DFT results

formula & symmetry & theory & net magnetization [μ_B/atom] \\
\hline
tetragonal AlFePb & I4mm, tetragonal & r2SCAN+SOC & 0.82 \\